PbSn2ZnSe2S2 (P1) / PET-OMat-S (machine-learned potential) / formation energy referenced to the Cm phases of PbSn2ZnS4 and PbSn2ZnSe4 4.244 meV per atom